transition-state theory on optB88-vdW//r²SCAN+rVV10 (no better than guessing on published processes) predicts that the initial uptake of bis(acetylacetonato)dicarbonylruthenium with no inhibitor on clean Co(0001) surface versus an a-SiO₂ surface with 4.1 OH groups per nm² (precursor pressure of 10 Pa) (remark: r2SCAN+rVV10 missed its lab check on sticking probabilities; first steps on ideal surfaces, not a film's selectivity; one patch of a glass that a learned potential made; the slab has a lower form; this approach missed its lab check on selectivity; uptake on Co(0001) may be too high; uptake on SiO2 is rough) has a log10 of the Co(0001)/SiO₂ uptake rate ratio at 250 °C of 9.8 and a log10 of the Co(0001)/SiO₂ uptake rate ratio at 350 °C of 8.8.